Computed values

We ran HSE on a silver indium selenide (110)/silver indium sulfide (110) stack, coincidence cell 2 (remark: not checked against measurements) and found that its valence band lineup (film measured from the substrate) is 0.49 eV and its conduction band lineup (film measured from the substrate) is -0.08 eV. We ran r²SCAN+rVV10 with HSE06 band edges on P4mm PbTiO3(100) on Pnnm FeP2(101) and found that its valence band lineup (film measured from the substrate) is -1.13 eV and its conduction band lineup (film measured from the substrate) is 0.11 eV. We ran r²SCAN+rVV10 with HSE06 band edges on a lanthanum copper oxysulfide (101)/yttrium orthosilicate (11-1) stack and found that its valence band lineup (film measured from the substrate) is 3.12 eV and its conduction band lineup (film measured from the substrate) is -0.58 eV. When Fm-3m ScN(100) on F-43m CdSe(100) is calculated with r²SCAN+rVV10 with HSE06 band edges, the valence band lineup (film measured from the substrate) is 1.25 eV and the conduction band lineup (film measured from the substrate) is 0.78 eV. When an indium arsenide (110)/AlInAs$_2$(112) [zincblende (110)] stack, coincidence cell 2 is calculated with r²SCAN+rVV10 (remark: not checked against measurements), the valence band lineup (film measured from the substrate) is 0.17 eV and the conduction band lineup (film measured from the substrate) is -0.93 eV. When P-4m2 InGaP2(112) [zincblende (110)] on P21/c La2Si2O7(011) is calculated with r²SCAN+rVV10 with HSE06 band edges, the valence band lineup (film measured from the substrate) is 1.90 eV and the conduction band lineup (film measured from the substrate) is -3.27 eV. When a lead zirconate (001)/potassium magnesium hydride (110) stack is calculated with r²SCAN+rVV10 with HSE06 band edges, the valence band lineup (film measured from the substrate) is 0.35 eV and the conduction band lineup (film measured from the substrate) is 0.27 eV. When F-43m ZnTe(110) on P-4m2 InGaSb2(100) [zincblende (110)], fit 3 is calculated with r²SCAN+rVV10 with dielectric-dependent hybrid r²SCAN band edges (remark: this method missed its lab check), the valence band lineup (film measured from the substrate) is -0.92 eV and the conduction band lineup (film measured from the substrate) is 1.33 eV. When a beryllium silicon nitride (010)/cadmium telluride (110) stack is calculated with r²SCAN+rVV10 with HSE06 band edges, the valence band lineup (film measured from the substrate) is -1.65 eV and the conduction band lineup (film measured from the substrate) is 3.56 eV. We ran r²SCAN+rVV10 with HSE06 band edges on a Ca$_4$Bi$_2$O(001)/BaAgSb(10-10) stack and found that its valence band lineup (film measured from the substrate) is -0.89 eV and its conduction band lineup (film measured from the substrate) is -0.32 eV. When a Ca$_3$VN$_3$(010)/silica(101) (P4$_1$2$_1$2) stack is calculated with r²SCAN+rVV10 with HSE06 band edges, the valence band lineup (film measured from the substrate) is 4.70 eV and the conduction band lineup (film measured from the substrate) is -0.95 eV. We ran r²SCAN+rVV10 with HSE06 band edges on a PbTi$_3$O$_7$(100)/strontium pyroborate (001) stack and found that its valence band lineup (film measured from the substrate) is 0.98 eV and its conduction band lineup (film measured from the substrate) is -1.90 eV. When P4/nmm BaHfN2(001) on F-43m CdTe(100) is calculated with r²SCAN+rVV10 with HSE06 band edges, the valence band lineup (film measured from the substrate) is 0.39 eV and the conduction band lineup (film measured from the substrate) is 1.24 eV. When a ScNiSb(110)/SrN$_2$O$_6$(110) stack is calculated with r²SCAN+rVV10 with HSE06 band edges, the valence band lineup (film measured from the substrate) is 5.15 eV and the conduction band lineup (film measured from the substrate) is -0.27 eV. We ran r²SCAN+rVV10 with HSE06 band edges on an InGaN$_2$(100) [wurtzite (11-20)]/magnesium aluminate (100) stack and found that its valence band lineup (film measured from the substrate) is 2.37 eV and its conduction band lineup (film measured from the substrate) is -3.31 eV. We ran r²SCAN+rVV10 with dielectric-dependent hybrid r²SCAN band edges on F-43m BAs(111)A on F-43m BeS(111)B, fit 2 (remark: not checked against measurements) and found that its valence band lineup (film measured from the substrate) is 3.28 eV and its conduction band lineup (film measured from the substrate) is 0.33 eV. We ran r²SCAN+rVV10 on a silver gallium sulfide (103)/silver gallium selenide (103) stack (remark: not checked against measurements) and found that its valence band lineup (film measured from the substrate) is -0.35 eV and its conduction band lineup (film measured from the substrate) is 0.41 eV. We ran r²SCAN+rVV10 with HSE06 band edges on an InGaAs$_2$(001) [zincblende (100)]/cadmium tin phosphide (100) stack, coincidence cell 3 (remark: not checked against measurements) and found that its valence band lineup (film measured from the substrate) is 0.42 eV and its conduction band lineup (film measured from the substrate) is -0.22 eV. We ran r²SCAN+rVV10 with HSE06 band edges on a copper aluminum disulfide (110)/silver zinc tin sulfide (001) stack and found that its valence band lineup (film measured from the substrate) is -0.66 eV and its conduction band lineup (film measured from the substrate) is 1.15 eV. We ran r²SCAN+rVV10 with HSE06 band edges on a molybdenum trioxide (100)/Zn$_3$Mo$_2$O$_9$(001) stack and found that its valence band lineup (film measured from the substrate) is -2.01 eV and its conduction band lineup (film measured from the substrate) is -3.21 eV. When a GST124(0001)/cesium tellurium chloride (111) stack is calculated with r²SCAN+rVV10 with HSE06 band edges, the valence band lineup (film measured from the substrate) is 2.05 eV. We ran r²SCAN+rVV10 with HSE06 band edges on a calcium metaniobate (010)/BiAlO$_3$(11-20) stack and found that its valence band lineup (film measured from the substrate) is -1.00 eV. When a copper indium sulfide (110)/Ga$_2$AsP(100) [zincblende (110)] stack is calculated with HSE (remark: not checked against measurements), the valence band lineup (film measured from the substrate) is -0.32 eV and the conduction band lineup (film measured from the substrate) is -0.89 eV. We ran r²SCAN+rVV10 with HSE06 band edges on an antimony trisulfide (100)/sodium yttrium sulfide (10-14) stack and found that its valence band lineup (film measured from the substrate) is -0.04 eV and its conduction band lineup (film measured from the substrate) is -1.43 eV.